First-principles data

r2SCAN on HSE06 geometries gives Ti on Si's site in Si2N2O (Cmc21) (charge -1, spin 1/2, about C1 symmetry, nucleus: Ti with 1 O at 1.84 Å and 3 N at 1.95 to 1.97 Å, part of the defect and with the most spin) a local spin population from Voronoi analysis of 0.857 electrons. r2SCAN on HSE06 geometries gives the hydrogen-vacancy pair (H_{i}–V_{C}) in 4H-carborundum (4H polytype, charge 0, spin 1/2, on the quasi-cubic site of C, about Cs symmetry, nucleus: Si with 4 C at 1.88 to 1.91 Å, 6.25 Å from the atom with the most spin) a local spin population from Voronoi analysis of 0.014 electrons. PBEsol on HSE06 geometries gives an interstitial calcium atom (Ca_{i}) in Si (elemental silicon) (charge +1, spin 1/2, about C3v symmetry, nucleus: Si with 4 Si at 2.35 to 2.36 Å, 5.98 Å from the atom with the most spin, mean of 3 alike) (remark: probably depends on the cell's size) a local spin population from Voronoi analysis of 0.006 electrons. DD-PBE0 on HSE06 geometries gives interstitial Ru in monoclinic HfO2 (P21/c) (charge +3, spin 1/2, about Ci symmetry, nucleus: Hf with 7 O at 2.03 to 2.22 Å, 3.83 Å from the atom with the most spin, mean of 2 alike) a local spin population from Voronoi analysis of 0.003 electrons. DFT-HSE06 gives an oxygen divacancy (V_{O}–V_{O}) in HfZrO4 (hafnium zirconate) (Pc, No. 7) (polar orthorhombic phase, Hf and Zr in alternate (001) planes, charge -1, spin 1/2, on the O site with 2 Hf and 2 Zr at a mean 2.19 Å and the O site with 2 Hf and 2 Zr at a mean 2.19 Å, about C1 symmetry, nucleus: Hf with 7 O at 2.04 to 2.26 Å, 3.5 Å from the atom with the most spin) (remark: this charge is never the stable one) a local spin population from Voronoi analysis of 0.010 electrons and a Nd↑ − Nd↓ in the atom's PAW sphere of 0.009 electrons. r2SCAN on HSE06 geometries gives Nb on Si's site in alpha-quartz SiO2 (P3221) (charge 0, spin 1/2, about C2 symmetry, nucleus: Nb with 4 O at 1.89 to 1.90 Å, part of the defect and with the most spin) a local spin population from Voronoi analysis of 0.747 electrons. DD-PBE0 on HSE06 geometries gives an interstitial iron atom (Fe_{i}) in beta-trisilicon tetranitride (charge +2, spin 2, about Ci symmetry, nucleus: Fe with 6 N at 2.38 Å, part of the defect and with the most spin) a local spin population from Voronoi analysis of 3.733 electrons. DFT-HSE06 gives a nitrogen–boron divacancy (V_{N}–V_{B}) in zinc-blende boron nitride (charge +2, spin 1, about C3v symmetry, nucleus: B with 4 N at 1.52 to 1.58 Å, 1.52 Å from the atom with the most spin, mean of 6 alike) a local spin population from Voronoi analysis of -0.002 electrons, a Ns↑ − Ns↓ in the atom's PAW sphere of -0.003 electrons and a net p-electron spin within the atom's projector augmented-wave sphere of -0.007 electrons. r2SCAN on HSE06 geometries gives a vacancy of Si in zinc-blende SiGe (F-43m) (an ordered alloy, charge -2, spin 1, about C3v symmetry, nucleus: Ge with 4 Si at 2.40 to 2.41 Å, 4.1 Å from the atom with the most spin, mean of 3 alike) (remark: the ground state is unsure) a local spin population from Voronoi analysis of 0.024 electrons. DD-PBE0 on HSE06 geometries gives antisite gallium on the arsenic sublattice (Ga_{As}) in GaAs (gallium(III) arsenide) (charge +1, spin 3/2, about Td symmetry, nucleus: Ga with 4 Ga at 2.56 to 2.59 Å, part of the defect and with the most spin) (remark: the ground state is unsure) a local spin population from Voronoi analysis of 0.693 electrons. r2SCAN on HSE06 geometries predicts that a tungsten-on-titanium substitution (W_{Ti}) in rutile titania (charge +1, spin 1/2, about D2h symmetry, nucleus: Ti with 6 O at 1.94 to 2.00 Å, 3.6 Å from the atom with the most spin, mean of 4 alike) has a local spin population from Voronoi analysis of 0.024 electrons. DD-PBE0 on HSE06 geometries predicts that interstitial Fe in alpha-Al2O3 (R-3c) (charge +1, spin 3/2, about Ci symmetry, nucleus: Al with 6 O at 1.84 to 1.97 Å, 3.68 Å from the atom with the most spin, mean of 2 alike) has a local spin population from Voronoi analysis of 0.002 electrons. DFT-HSE06 gives a selenium-on-oxygen substitution (Se_{O}) in InGaZnO4 (indium gallium zinc oxide) (P2/m, No. 10) (Ga and Zn ordered in rows, charge +3, spin 1/2, on the O site with 1 Ga and 3 In at a mean 2.15 Å, about C1 symmetry, nucleus: Ga with 4 O at 1.81 to 1.93 Å and 1 Se at 2.63 Å, 2.63 Å from the atom with the most spin) (remark: this charge is never the stable one) a local spin population from Voronoi analysis of 0.015 electrons, a Ns↑ − Ns↓ in the atom's PAW sphere of -0.001 electrons and a Nd↑ − Nd↓ in the atom's PAW sphere of 0.005 electrons. DFT-HSE06 gives the oxygen-vacancy pair (O_{i}–V_{Ge}) in Ge (germanium) (at the measured lattice, charge -1, spin 1/2, about Cs symmetry, nucleus: Ge with 4 Ge at 2.46 to 2.55 Å, 5.55 Å from the atom with the most spin) (remark: probably depends on the cell's size; sensitive to the k-mesh) a local spin population from Voronoi analysis of 0.060 electrons, a Ns↑ − Ns↓ in the atom's PAW sphere of 0.010 electrons, a net p-electron spin within the atom's projector augmented-wave sphere of 0.021 electrons and a Nd↑ − Nd↓ in the atom's PAW sphere of 0.001 electrons. DD-PBE0 on HSE06 geometries gives a copper-on-gallium substitution (Cu_{Ga}) in GaN (gallium(III) nitride) (charge +1, spin 3/2, about C3v symmetry, nucleus: Ga with 4 N at 1.94 to 1.96 Å, 6.37 Å from the atom with the most spin, mean of 6 alike) a local spin population from Voronoi analysis of 0.001 electrons. r2SCAN on HSE06 geometries gives the oxygen-hydrogen pair (O_{i}–H_{i}) in monoclinic zirconium oxide (charge 0, spin 1/2, about C1 symmetry, nucleus: Zr with 8 O at 2.10 to 2.40 Å, 2.21 Å from the atom with the most spin) (remark: this charge is never the stable one) a local spin population from Voronoi analysis of -0.009 electrons.